Simulation summary

formula; system; functional; remark; barrier for the same area of wall without the defect [eV]
Be-for-Ga substitution at the (21-30) 180° domain wall of wurtzite-structure GaN; IDB* with kinks 2.5 u.c. apart, migration step = shift of the existing kinks, q = -1, A_wall = 87 Å² per defect; r2SCAN on r2SCAN+rVV10 geometries; not checked against measurements; 1.135